First-principles data

r²SCAN predicts that CrPtTi2 (P4/mmm) has a mean spins by Hirshfeld partitioning (Cr) of 1.17 μB. r²SCAN gives TaVSb4 (Cm) (remark: The state that began with all its spins parallel has lost its moments, and lies 0.41 meV per spin above this order in r2SCAN, which is far less than parallel spins do in the model. So its spins don't follow the model, and none of these values can be relied on) a mean spins by Hirshfeld partitioning (V) of 0.57 μB. r²SCAN predicts that VNi2Pt (I-4m2) (remark: The state that began with all its spins parallel has lost its moments, and lies 7.0 meV per spin above this order in r2SCAN, which is far less than parallel spins do in the model. So its spins don't follow the model, and none of these values can be relied on) has a mean spins by Hirshfeld partitioning (V) of 0.66 μB. r²SCAN predicts that Co2Mg2PdSc5 (P4/mbm) has a mean spins by Hirshfeld partitioning (Co) of 0.69 μB. r²SCAN gives Co6PbY12 (Im-3) a mean spins by Hirshfeld partitioning (Co) of 0.81 μB. r²SCAN gives FeTa3Zr2 (R-3m) a mean spins by Hirshfeld partitioning (Fe) of 1.52 μB. r²SCAN predicts that Hf2Zr3Fe2 (C2/m) has a mean spins by Hirshfeld partitioning (Fe) of 1.23 μB. r²SCAN gives Sc5Mg2Fe2 (Cmce) a mean spins by Hirshfeld partitioning (Fe) of 1.93 μB. r²SCAN gives NiPtRuV (Pmmm) a mean spins by Hirshfeld partitioning (V) of 0.97 μB. r²SCAN gives FeHfRhSc (P4mm) a mean spins by Hirshfeld partitioning (Fe) of 0.92 μB. r²SCAN gives ThFe2Al10 (Cmcm) (remark: The state that began with all its spins parallel has lost its moments, and lies 9.6 meV per spin above this order in r2SCAN, which is far less than parallel spins do in the model. So its spins don't follow the model, and none of these values can be relied on) a mean spins by Hirshfeld partitioning (Fe) of 1.01 μB. r²SCAN predicts that FeMo2Ti8 (C2/m) has a mean spins by Hirshfeld partitioning (Fe) of 1.15 μB. r²SCAN gives CoPZr4 (P4/mcc) a mean spins by Hirshfeld partitioning (Co) of 0.27 μB. r²SCAN gives Hf4FeSi (P4/mcc) a mean spins by Hirshfeld partitioning (Fe) of 1.86 μB. r²SCAN predicts that Co2In5La4 (P2/m) has a mean spins by Hirshfeld partitioning (Co) of 1.33 μB. r²SCAN predicts that CoRu4Sc5 (P4/mmm) has a mean spins by Hirshfeld partitioning (Co) of 1.03 μB. r²SCAN predicts that CoCuY2 (Amm2) has a mean spins by Hirshfeld partitioning (Co) of 1.25 μB. r²SCAN gives MnNb6Sn (Pm-3) a mean spins by Hirshfeld partitioning (Mn) of 3.27 μB. r²SCAN gives CoTiZn (Cmcm) (remark: The state that began with all its spins parallel has lost its moments, and lies 3.9 meV per spin above this order in r2SCAN, which is far less than parallel spins do in the model. So its spins don't follow the model, and none of these values can be relied on) a mean spins by Hirshfeld partitioning (Co) of 0.72 μB. r²SCAN gives AgCoLa2 (Amm2) a mean spins by Hirshfeld partitioning (Co) of 1.43 μB. r²SCAN predicts that SrLaY2Fe (P4/mmm) has a mean spins by Hirshfeld partitioning (Fe) of 1.47 μB. r²SCAN predicts that In2MnSc6 (P-62m) has a mean spins by Hirshfeld partitioning (Mn) of 3.54 μB. r²SCAN predicts that AgCCoLa2 (P4/mmm) (remark: The state that began with all its spins parallel has lost its moments, and lies 47 meV per spin above this order in r2SCAN, which is far less than parallel spins do in the model. So its spins don't follow the model, and none of these values can be relied on) has a mean spins by Hirshfeld partitioning (Co) of 1.16 μB. r²SCAN gives Ta2Nb5Fe (Pbam) a mean spins by Hirshfeld partitioning (Fe) of 1.87 μB.